First-principles data

A neutral Ga vacancy (V(Ga)) in Ga2Co3Gd (space group #191) (36-atom cell) was studied in PBEsol, where its mean density of states in a window of roughly ±0.4 eV centred on EF equals 1.060 states/eV per atom, its DOS spin polarization near EF equals -34.26 %, its total spin moment per cell equals 49.58 μB and its highest spin moment of any atom equals 6.917 μB.

Within r2SCAN+D3(BJ), a neutral N vacancy (V(N)) in In3NAsSb (space group #8) (36-atom cell) is found to have a mean density of states in a window of roughly ±0.4 eV centred on EF of 0.163 states/eV per atom.

A neutral C interstitial (C(i)) in Ag4Y3Ca (space group #123) (32-atom cell) was studied in r2SCAN+SOC, where its mean density of states in a window of roughly ±0.4 eV centred on EF equals 0.632 states/eV per atom.

AlIn2Sb3 (space group #59) was studied in HSE12s, where its mean density of states in a window of roughly ±0.4 eV centred on EF equals 0.289 states/eV per atom.

A neutral Y vacancy in YMnRuC2 (space group I-4m2) (25-atom cell) was studied in PBEsol, where its mean density of states in a window of roughly ±0.4 eV centred on EF equals 0.639 states/eV per atom, its DOS spin polarization near EF equals -18.16 %, its total spin moment per cell equals 3.878 μB and its highest spin moment of any atom equals 0.864 μB.

GaZn2 (space group #139) was studied in LDA, where its mean density of states in a window of roughly ±0.4 eV centred on EF equals 0.266 states/eV per atom.

Within PBEsol, GaMn4Ta (space group #216) is found to have a mean density of states in a window of roughly ±0.4 eV centred on EF of 1.151 states/eV per atom, a DOS spin polarization near EF of 26.98 % and a highest spin moment of any atom of 0.669 μB.

Re on the Mo site (Re(Mo)) in RuMoVTa (space group #99) (1 in 8) was studied in r²SCAN, where its mean density of states in a window of roughly ±0.4 eV centred on EF equals 0.550 states/eV per atom.

Within SOGGA11, a neutral La interstitial in La2ZnO2 (space group I4/mmm) (25-atom cell) is found to have a mean density of states in a window of roughly ±0.4 eV centred on EF of 0.548 states/eV per atom.

Pb substituting for Sb in Zr5RuSb3 (space group P63/mcm) (1 in 12) was studied in HSE06, where its mean density of states in a window of roughly ±0.4 eV centred on EF equals 0.524 states/eV per atom.

Within PBEsol, Co on the Fe site (Co(Fe)) (next to 8 Fe) in Fe6Si (space group #166) (1 in 24) is found to have a mean density of states in a window of roughly ±0.4 eV centred on EF of 0.908 states/eV per atom, a DOS spin polarization near EF of 16.19 %, a total spin moment per cell of 47.72 μB and a highest spin moment of any atom of 2.368 μB.

Hg substituting for Zn (next to 2 Ge and 1 Zn) in La2Zn3Ge (space group Pmm2) (1 in 12) was studied in r2SCAN+D3(BJ)-ATM+SOC, where its mean density of states in a window of roughly ±0.4 eV centred on EF equals 0.745 states/eV per atom.